Bi$_{2}$Te$_{2}$Se, nanosheet | PBEsol | electron affinity: 4.6 eV
molybdenum sulfoselenide, nanosheet | WC (remark: doubtful) | electron affinity: 4.2 eV
diamond cubic elemental silicon (No. 227), (1 1 1) surface plane, film thickness: 12.6 Å, termination: H | HSE06 | electron affinity: 3.5 eV
indium gallium nitride (In$_{2}$GaN$_{3}$) (No. 36), (1 0 0) surface plane, 15.6 Å thick layer | LDA | electron affinity: 5.0 eV
scandium sesquitelluride (No. 166), nanosheet, thickness 1 layer | PBE+D3(BJ) | electron affinity: 4.8 eV
magnesium tantalum niobium oxide (MgTaNbO$_{6}$) (No. 113), (1 0 0) surface plane, 4.7 Å thick layer | r2SCAN | electron affinity: 4.7 eV
sodium lanthanum oxide (No. 141), (1 1 0) surface plane, 5.1 Å thick layer | PBE | electron affinity: 1.9 eV
SnSb$_{2}$Te$_{4}$ (No. 166), nanosheet, thickness 1 layer | LDA | electron affinity: 4.4 eV
rock-salt lithium chloride (No. 225), (1 1 0) surface plane, 3.6 Å thick layer | optB88-vdW | electron affinity: 1.6 eV
ordered Sn$_{0.5}$Si$_{0.5}$O$_{2}$ (No. 31), (1 0 0) surface plane, 4.4 Å thick layer | PBE | electron affinity: 6.9 eV
indium(II) telluride (No. 194), nanosheet, thickness 1 layer | PBE+D3(BJ) | electron affinity: 3.8 eV
Bi2O2Se (I4/mmm), (101) surface, 11.1 Å film | r2SCAN | electron affinity: 3.0 eV